Computed values

Calculations on the reaction Hf* + 4 F* + 2 CO(g) → Hf vacancy + HfF4(CO)2(g) at a top Hf atom (originally bonded to 6 F; already out on the surface, 6.3 Å from its lattice site) on fluorinated m-HfO2(-111) with 18.3 F/nm² (rebuilt surface structure, A_cell = 1.31 nm²) with rev-vdW-DF2//r²SCAN+rVV10 (remark: not checked against measurements; the surface has many rebuilt forms, and lower ones may exist; the surface is metastable, as it has a lower form) yield a total reaction energy per atom removed of 1.52 eV.

Calculations on the reaction Pb* + 2 F* + H(Me2amd)(g) → Pb vacancy + PbF(Me2amd)(g) + HF(g) (Me2amd = N,N'-dimethylacetamidinate) at a top Pb atom (originally bonded to 7 F) on β-PbF2(111) (1.35 nm² cell) with r²SCAN+rVV10 (remark: this method missed its lab check on which materials etch; may include a rearrangement of the surface; the vacancy's form may be peculiar to r2SCAN+rVV10) yield a total reaction energy per atom removed of 2.90 eV.